Calculated properties

r2SCAN run on rhombohedral Pb₇S₅SeTe (space group R3m, #160) finished: elastic constant C33 = 78.73 GPa, elastic constant C44 = 45.43 GPa, Poisson's ratio (Hill average) = 0.263, longitudinal speed of sound in a polycrystal = 3.518 km/s, transverse speed of sound in a polycrystal = 1.995 km/s, elastic Debye temperature = 217.2 K
PBEsol run on trigonal AlB₂P₂Sb (space group P3m1, #156) finished: elastic constant C33 = 258.1 GPa, elastic constant C44 = 64.02 GPa, Poisson's ratio (Hill average) = 0.220, Vickers hardness (empirical estimate) = 11.14 GPa, longitudinal speed of sound in a polycrystal = 7.293 km/s, transverse speed of sound in a polycrystal = 4.369 km/s
PBEsol run on rhombohedral Ba₃Sc₄O₉ (space group R3̄m, #166) finished: elastic constant C33 = 275.8 GPa, elastic constant C44 = 45.61 GPa, Poisson's ratio (Hill average) = 0.280, longitudinal speed of sound in a polycrystal = 6.367 km/s, transverse speed of sound in a polycrystal = 3.522 km/s, elastic Debye temperature = 483.4 K
PBEsol run on MgLaAg2Zn2 (space group P-3m1) finished: elastic constant C33 = 87.62 GPa, elastic constant C44 = 2.35 GPa, Poisson's ratio (Hill average) = 0.425